Relaxed structures from a DFT study of one impact of a neutral 50 eV Ar atom on α-cristobalite SiO2(101) with 4.9 single silanols per nm²; incident along the normal, aimed at a point 0.1 Å from the highest Si atom, on a line that passes 0.87 Å from O at the top and 1.68 Å from H 0.1 Å above the top

They can include metastable forms, forms that only their symmetry keeps from distorting, and reference structures, such as a clean host or a free molecule. Many lattices were held, and may come from another functional. Learned potentials proposed many of the starting structures, and made any amorphous part.

A slab after an impact (16 H, 64 O and 32 Si atoms), relaxed in r2SCAN with the first 40 atoms held:
112
Lattice="12.8567 0 0 -2.0524 12.6918 0 0 0 22.3" pbc="T T F"
H 7.08 2.814 2
H 3.353 5.987 2
H -0.375 9.16 2
H 8.755 12.333 2
H 1.73 0.184 2.474
H 10.859 3.357 2.474
H 7.132 6.53 2.474
H 3.405 9.703 2.474
O 5.86 1.102 3.332
O 2.133 4.275 3.332
O 11.262 7.448 3.332
O 7.535 10.621 3.332
Si 6.589 2.542 3.355
Si 2.862 5.715 3.355
Si -0.866 8.888 3.355
Si 8.264 12.061 3.355
Si 2.254 0.294 3.843
O 9.266 0.518 3.773
Si 11.383 3.467 3.843
O 5.539 3.691 3.773
Si 7.656 6.64 3.843
O 1.812 6.864 3.773
Si 3.929 9.813 3.843
O 10.941 10.037 3.773
O 0 2.816 3.898
O 9.129 5.989 3.898
O 5.402 9.162 3.898
O 1.675 12.335 3.898
Si 5.232 0.017 4.345
O 2.383 1.84 4.29
Si 1.505 3.19 4.345
O 11.512 5.013 4.29
Si 10.634 6.363 4.345
O 7.785 8.186 4.29
Si 6.907 9.536 4.345
O 4.058 11.358 4.29
O 7.806 2.577 4.414
O 4.078 5.75 4.414
O 0.351 8.923 4.414
O 9.48 12.096 4.414
O 6.693 5.841 4.85
O 2.967 8.995 4.831
Si 8.445 1.207 4.919
Si 5.379 4.903 4.866
Si 1.634 8.055 4.927
Si 10.799 11.235 4.854
O -0.79 12.236 4.87
O 10.535 2.714 5.091
O 7.386 0.159 5.537
O 4.94 0.771 5.784
O 1.524 3.765 5.847
O 10.756 7.107 5.769
O 7.042 10.187 5.829
O 5.388 4.312 6.388
O 10.702 10.692 6.373
O 9.06 1.289 6.532
O 1.38 7.702 6.455
Si 10.502 2.197 6.634
O 3.204 6.364 6.926
O 11.654 1.164 6.992
Si 7.711 0.24 7.121
Si 10.365 6.98 7.322
Si 4.941 0.645 7.394
Si 1.356 3.804 7.446
O 9.512 5.617 7.385
Si 6.853 10.159 7.439
H 3.791 5.825 7.469
O 0.236 10.482 7.575
O 9.371 8.164 7.748
Si -1.298 10.915 7.747
O 10.163 3.209 7.798
Si 6.122 4.671 7.814
O 0.249 4.916 7.8
Si 2.515 7.596 7.819
O 5.966 8.884 7.804
O 6.119 11.598 7.802
O 2.498 11.846 7.793
O 6.516 0.963 7.884
O 7.595 3.979 7.935
O 2.59 9.263 7.945
O 0.853 2.373 8.005
O 6.193 6.271 8.011
O 4.011 1.718 8.134
Si -0.119 1.129 8.23
O 2.758 4.028 8.209
O -1.294 12.486 8.154
Si 9.121 4.372 8.302
O 11.632 6.989 8.308
O 8.188 10.322 8.321
Si 1.697 10.517 8.315
Si 5.519 7.596 8.725
Si 0.084 6.174 8.821
O 1.405 7.062 8.949
O 3.951 7.514 8.937
Si 9.355 9.328 8.877
O 10.78 10.104 8.919
Si 3.855 3.106 8.957
O 5.227 3.966 8.973
O 11.85 1.209 9.582
O 9.298 4.571 9.893
O 1.507 10.602 9.934
H 10.189 4.802 10.215
O 6.34 7.738 10.16
O -0.309 5.528 10.285
H 1.095 11.401 10.291
H 12.281 1.437 10.416
H 8.141 8.346 10.424
O 9.027 8.769 10.352
O 3.409 2.703 10.467
H 5.775 8.058 10.881
H -0.029 6.058 11.046
H 3.524 3.382 11.146

A slab after an impact (16 H, 64 O and 32 Si atoms), relaxed in r2SCAN with the first 40 atoms held:
112
Lattice="12.8567 0 0 -2.0524 12.6918 0 0 0 22.3" pbc="T T F"
H 7.08 2.814 2
H 3.353 5.987 2
H -0.375 9.16 2
H 8.755 12.333 2
H 1.73 0.184 2.474
H 10.859 3.357 2.474
H 7.132 6.53 2.474
H 3.405 9.703 2.474
O 5.86 1.102 3.332
O 2.133 4.275 3.332
O 11.262 7.448 3.332
O 7.535 10.621 3.332
Si 6.589 2.542 3.355
Si 2.862 5.715 3.355
Si -0.866 8.888 3.355
Si 8.264 12.061 3.355
Si 2.254 0.294 3.843
O 9.266 0.518 3.773
Si 11.383 3.467 3.843
O 5.539 3.691 3.773
Si 7.656 6.64 3.843
O 1.812 6.864 3.773
Si 3.929 9.813 3.843
O 10.941 10.037 3.773
O 0 2.816 3.898
O 9.129 5.989 3.898
O 5.402 9.162 3.898
O 1.675 12.335 3.898
Si 5.232 0.017 4.345
O 2.383 1.84 4.29
Si 1.505 3.19 4.345
O 11.512 5.013 4.29
Si 10.634 6.363 4.345
O 7.785 8.186 4.29
Si 6.907 9.536 4.345
O 4.058 11.358 4.29
O 7.806 2.577 4.414
O 4.078 5.75 4.414
O 0.351 8.923 4.414
O 9.48 12.096 4.414
O 2.967 8.993 4.829
Si 8.453 1.214 4.924
Si 5.376 4.904 4.871
O 6.698 5.834 4.851
Si 1.632 8.054 4.929
Si 10.8 11.237 4.853
O -0.79 12.237 4.87
O 10.55 2.709 5.104
O 7.403 0.156 5.542
O 4.953 0.782 5.763
O 1.564 3.781 5.844
O 10.826 7.062 5.777
O 7.017 10.142 5.86
O 5.363 4.345 6.405
O 10.694 10.71 6.377
O 1.358 7.716 6.456
O 9.031 1.355 6.551
Si 10.47 2.262 6.67
O 3.17 6.381 6.927
Si 7.697 0.266 7.129
O 11.569 1.211 7.134
Si 10.335 7.004 7.297
Si 4.923 0.674 7.366
Si 1.36 3.847 7.44
O 9.327 5.752 7.371
H 3.837 5.914 7.444
Si 6.821 10.161 7.475
O 9.445 8.298 7.611
O 0.225 10.52 7.569
Si -1.301 10.964 7.742
O 10.143 3.356 7.766
Si 6.072 4.697 7.85
O 0.231 4.946 7.77
Si 2.49 7.616 7.83
O 6.123 11.627 7.807
O 2.482 11.884 7.791
O 6.491 0.985 7.879
O 5.957 8.908 7.942
O 2.556 9.291 7.945
O 3.957 1.779 8
O 0.863 2.402 7.967
O 7.548 4 7.952
O 6.119 6.281 8.118
O -1.346 12.525 8.165
Si -0.121 1.197 8.288
O 2.711 4.083 8.294
Si 9.054 4.47 8.286
Si 1.684 10.555 8.317
O 11.539 6.935 8.361
O 8.167 10.342 8.357
Si 0.05 6.179 8.822
Si 9.375 9.374 8.809
Si 3.82 3.097 8.934
O 1.34 7.105 8.942
O 3.879 7.527 8.947
Si 5.459 7.622 8.861
O 10.791 10.145 8.927
O 5.195 3.941 8.989
O 11.978 1.366 9.712
O 9.282 4.71 9.868
O 1.481 10.68 9.931
H 10.202 4.783 10.18
O -0.32 5.545 10.299
O 6.126 7.748 10.337
O 8.975 8.721 10.251
H 1.172 11.531 10.272
O 3.402 2.566 10.413
H 7.073 7.976 10.387
H 12.516 1.58 10.487
H 9.675 8.258 10.734
H 0.286 5.811 11.005
H 3.613 3.16 11.148
